Computed values

| Compound | System | Theory | Hirshfeld charge q(Sb) [e] | Minimum Hirshfeld charge on a single Cl atom [e] | Hirshfeld charge of the most positive chlorine atom [e] | Hirshfeld charge on the dimethyl sulfide ligand [e] | net Hirshfeld spin population at the Sb site | Minimum stockholder (Hirshfeld) spin population at an individual Cl atom |
|---|---|---|---|---|---|---|---|---|
| gaseous SbCl3(SMe2)⁻ | doublet, anion of: trichloro(dimethyl sulfide)antimony | ωB97X-D3(BJ) | 0.23 | -0.45 | -0.31 | -0.03 | 0.79 | 0.05 |